Calculated properties

α-molybdenum disilicide, (001) surface, film thickness 15.6 Å / vdW-DF-cx / density of states within about 0.2 eV of the Fermi level: 0.245 states/eV per atom
NiSi₂Ti (space group Pmn2₁) / DFT (LDA) / density of states within about 0.2 eV of the Fermi level: 0.341 states/eV per atom
C₃Pb₃Si₂ (space group P3m1), isolated sheet, number of layers: 2 / rev-vdW-DF2 / density of states within about 0.2 eV of the Fermi level: 0.201 states/eV per atom
Co₃Fe (space group Pmmm), (110) surface, film thickness 8.0 Å / DFT (PBEsol) / density of states within about 0.2 eV of the Fermi level: 1.075 states/eV per atom / spin polarisation near the Fermi level: -63.99 % / largest spin moment on one atom: 2.711 μB
AgCuAl2 (space group P4mm), (110) surface, 4.0 Å film / DFT (PBEsol) / density of states within about 0.2 eV of the Fermi level: 0.371 states/eV per atom
Rh₂SnV (space group I4/mmm) / DFT (r2SCAN) / density of states within about 0.2 eV of the Fermi level: 0.757 states/eV per atom / mean Fermi velocity: 2.869 10⁵ m/s / spin polarisation near the Fermi level: 57.44 % / largest spin moment on one atom: 1.537 μB
alpha-tantalum, (110) surface, film thickness 4.6 Å / WC / density of states within about 0.2 eV of the Fermi level: 1.476 states/eV per atom
NiZnSn2 (space group P-3m1), (10-10) surface, 3.7 Å film / DFT (LDA) / density of states within about 0.2 eV of the Fermi level: 0.678 states/eV per atom
B₂NbW (space group Amm2) / DFT (PBE) / density of states within about 0.2 eV of the Fermi level: 0.363 states/eV per atom / mean Fermi velocity: 6.069 10⁵ m/s
GePdPtSi (space group Pmc2₁), (110) surface, film thickness 9.3 Å / vdW-DF-C09 / density of states within about 0.2 eV of the Fermi level: 0.354 states/eV per atom
CoRh (space group C2/m) / DFT (LDA) / density of states within about 0.2 eV of the Fermi level: 1.440 states/eV per atom / mean Fermi velocity: 2.660 10⁵ m/s / spin polarisation near the Fermi level: 7.99 % / largest spin moment on one atom: 1.567 μB
GeNiPdSi (space group Pmn2₁), (010) surface, film thickness 10.9 Å / DFT (PBE) / density of states within about 0.2 eV of the Fermi level: 0.414 states/eV per atom
Ti3CN2 (space group C2/m), (100) surface, 13.5 Å film / DFT (r2SCAN) / density of states within about 0.2 eV of the Fermi level: 0.337 states/eV per atom
Ti2CN (space group R-3m) / DFT (LDA) / density of states within about 0.2 eV of the Fermi level: 0.317 states/eV per atom / mean Fermi velocity: 6.195 10⁵ m/s
Hf₃N₆TiZr₂ (space group C2/m), (100) surface, film thickness 14.2 Å / DFT (PBE) / density of states within about 0.2 eV of the Fermi level: 0.446 states/eV per atom
FeMnNi₂ (space group I4̄m2), (100) surface, film thickness 5.3 Å / DFT (PBE) / density of states within about 0.2 eV of the Fermi level: 1.028 states/eV per atom / spin polarisation near the Fermi level: -42.16 % / largest spin moment on one atom: 3.806 μB
PTe₂Ti₂ (space group R3̄m) / optB88-vdW / density of states within about 0.2 eV of the Fermi level: 0.474 states/eV per atom
AlRu₂Ta (space group P4/mmm), (110) surface, film thickness 8.8 Å / DFT (PBE) / density of states within about 0.2 eV of the Fermi level: 0.602 states/eV per atom
As₂Br₂PtTa (space group Pm) / PBE+D3(BJ) / density of states within about 0.2 eV of the Fermi level: 0.365 states/eV per atom
AlAsGa₂Sb₂ (space group I4̄m2), (100) surface, film thickness 8.0 Å / DFT (PBEsol) / density of states within about 0.2 eV of the Fermi level: 0.496 states/eV per atom
RuWN2 (space group P3m1), (11-20) surface, 8.5 Å film / DFT (LDA) / density of states within about 0.2 eV of the Fermi level: 0.528 states/eV per atom
CuNi, (100)-cut slab, t_film ≈ 8 Å, surface ∥ parent {111}_cubic / WC / density of states within about 0.2 eV of the Fermi level: 1.171 states/eV per atom / spin polarisation near the Fermi level: -52.95 % / largest spin moment on one atom: 0.314 μB
D022 vanadium trialuminide / DFT (r2SCAN) (remark: doubtful) / density of states within about 0.2 eV of the Fermi level: 0.163 states/eV per atom
CoINiSb (space group P3m1) / DFT (PBE) / density of states within about 0.2 eV of the Fermi level: 0.775 states/eV per atom
Ag₃In (space group C2/m) / optB88-vdW (remark: doubtful) / density of states within about 0.2 eV of the Fermi level: 0.281 states/eV per atom
Ni₃Pd (space group Pmmm), (110) surface, film thickness 6.2 Å / WC / density of states within about 0.2 eV of the Fermi level: 1.792 states/eV per atom / spin polarisation near the Fermi level: -84.43 % / largest spin moment on one atom: 0.791 μB
Pb, (0001) film, about 12 Å thick, with In for the outermost Pb / PW91 (remark: doubtful) / density of states within about 0.2 eV of the Fermi level: 0.682 states/eV per atom
GeNiPt (space group Pmmn) / RPBE / density of states within about 0.2 eV of the Fermi level: 0.502 states/eV per atom
InNi₄Sb (space group P6̄m2), (112̄0) surface, film thickness 6.4 Å / DFT (LDA) / density of states within about 0.2 eV of the Fermi level: 0.950 states/eV per atom
ordered W₀.₅Mo₀.₅ (space group Cmme), (110) surface, film thickness 7.7 Å / PBE+rVV10L / density of states within about 0.2 eV of the Fermi level: 0.909 states/eV per atom
CSi₃ (space group R3m), (112̄0) surface, film thickness 6.8 Å / DFT (PBEsol) / density of states within about 0.2 eV of the Fermi level: 0.334 states/eV per atom
TiTaAl4 (space group Amm2) / DFT (PBE) / density of states within about 0.2 eV of the Fermi level: 0.570 states/eV per atom